First-principles data

We ran DFT (PBEsol) on TiAuNiGa (F-43m) (remark: without LO-TO splitting) and found that its top zone-centre optical mode is 209 cm⁻¹.
When PdPtCoTe6 (P312) is calculated with MACE-MPA-0 (machine-learned potential), the K0 is 49 GPa.
When KRbCd2Ir2Cl12 (C2) (+1% uniaxial strain along [100]) is calculated with hybrid DFT (HSE06), the calculated minimum direct energy gap is 3.831 eV.
When Cu2MnHfS4 (Fmm2) is calculated with AM05, the electron effective mass m* is 0.91 m_e.